Computed values

## CuCsC2 (P42/mmc)
HSE results
theoretical VBM–CBM gap: 2.82 eV

## C26H26F2O2Ti (C2)
r2SCAN+SOC results
SOC-corrected r2SCAN band gap: 2.68 eV

## Mg2Rh3Sb (Cmmm)
r²SCAN results
ΔE_f: -0.58 eV atom⁻¹

## TiMoAs2 (Pmc21)
r²SCAN results
volume: 16.7 Å^3/atom

## PtBa2RbO4 (I4/mmm)
r²SCAN results
electron DOS effective mass: 4.7 m0
effective DOS N_c (T = 300 K): 2.5e+20 cm^-3
energy distance to the next-lowest conduction band with the same spin orientation: 2.31 eV
effective hole mass: 6.4 m0
hole density-of-states effective mass: 10 m0
300 K effective density of valence-band states N_V: 8e+20 cm^-3

## Ga2AgRhSc4 (R-3m)
r²SCAN results
product of resistivity and electron mean free path along the least favourable axis: 17.6 ×10⁻¹⁶ Ω m²

## Al4Ir3Rh (I4/mmm)
r²SCAN results
density of states at the Fermi energy including spin-orbit interaction: 0.27 per eV per atom
spin-orbit-corrected cohesive energy E_coh: 5.90 eV atom⁻¹

## ZnRh6V (P4/mmm)
r²SCAN results
elastic tensor component C11: 356 GPa
elastic tensor component C12: 199 GPa
elastic tensor component C13: 198 GPa
elastic tensor component C33: 342 GPa
elastic tensor component C44: 144 GPa
elastic tensor component C66: 168 GPa

## Li2NpPuF8 (I-4)
r2SCAN+U results
distance to the convex hull: 51 meV per atom
crystal density: 6.71 g/cm³

## ScNaAt4 (P2/m)
r2SCAN+rVV10 results
Sc 3d orbital occupancy per atom: 1.6
barycentre of the filled part of the Sc 3d band referenced to the valence band edge E_v: -2.03 eV
At 6p orbital occupancy per atom: 5.4
barycentre of the filled part of the At 6p band referenced to the valence band edge E_v: -1.77 eV

## BiBaIO6 (P312)
r2SCAN shifted to the HSE06 gap results
refractive index in the long-wavelength limit: 1.94
high-frequency relative permittivity: 3.77
refractive index at 589 nm: 1.99
long-wavelength Δn: 0.132
birefringence at 589 nm: 0.148
ν_d: 24

## Pd6Cu5Sn (Cmmm)
r²SCAN results
average partial charge on palladium by Bader partitioning: -0.33 e
average partial charge on copper by Bader partitioning: 0.23 e
average partial charge on tin by Bader partitioning: 0.87 e

## SnGaPdIrSr (P4/nmm)
r²SCAN results
Ga 4p orbital occupancy per atom: 2.2
centre of gravity of the occupied Ga 4p states with respect to the Fermi energy: -2.81 eV
Sn 5s orbital occupancy per atom: 1.5
centre of gravity of the occupied Sn 5s states with respect to the Fermi energy: -8.01 eV
Sn 5p orbital occupancy per atom: 2.9
centre of gravity of the occupied Sn 5p states with respect to the Fermi energy: -3.33 eV

## CaZn2Al5 (Immm)
r²SCAN results
mean atoms-in-molecules (AIM) basin volume for Ca: 14.7 Å^3
mean atoms-in-molecules (AIM) basin volume for Zn: 25.6 Å^3
mean atoms-in-molecules (AIM) basin volume for Al: 16.1 Å^3

## AuCeFrSe3 (Cmcm)
r2SCAN+rVV10 results
barycentre of the filled part of the Se 4p band referenced to the valence band edge E_v: -2.16 eV

## GaSc (P4/mmm)
r²SCAN results
400–700 nm absorption cross section per volume of a sphere in water in the small-particle limit: 13 μm²/μm³
700–1350 nm absorption cross section per volume of a sphere in water in the small-particle limit: 6.5 μm²/μm³

## TlRbI2 (P4/mmm)
r2SCAN+rVV10 results
distance to the convex hull: 9 meV per atom
atomization energy per atom: 2.73 eV atom⁻¹
crystal density: 5.82 g/cm³
E_form (SOC): -1.157 eV atom⁻¹

## PtCoGe4 (R-3m)
r²SCAN results
first-neighbor distance r(Co–Ge): 2.39 angstrom
first-neighbor distance r(Pt–Ge): 2.56 angstrom

## CoFe3V4 (P4/mmm)
r²SCAN results
d ln M/d ln V: 2.63
bulk modulus: 142 GPa

## PtCoFe2 (P4/mmm)
r²SCAN results
maximum sphere-projected spin moment: 3.19 Bohr magnetons

## Cu3BaS3 (Pm-3n)
r²SCAN results
unscreened free-electron (Drude) plasma energy: 2.69 eV
lowest plasmon energy ħω_pl: 1.40 eV
transparency window width above the plasmon energy: 0.00 eV
solar absorptance at zero transmittance: 70 %
luminous transmittance of a 10 nm thick film: 88 %
avg. Im ε_inter for λ from 800 to 2500 nm: 8.0

## Al8La3Ca (R3m)
r²SCAN results
400–700 nm absorption cross section per volume of a sphere in water in the small-particle limit: 13 μm²/μm³
700–1350 nm absorption cross section per volume of a sphere in water in the small-particle limit: 4.0 μm²/μm³

## Ca3Mn2CmO8 (P4mm)
r2SCAN+U results
density of states at the Fermi energy: 0.056 per eV per atom

## HfBa2Te4 (P21/m)
r2SCAN+rVV10 shifted to the HSE06 gap results
refractive index in the long-wavelength limit: 2.56
high-frequency relative permittivity: 6.55
refractive index at 589 nm: 2.90
long-wavelength Δn: 0.022
birefringence at 589 nm: 0.133
direct-transition absorption onset at α = 1 × 10⁴ cm⁻¹: 2.47 eV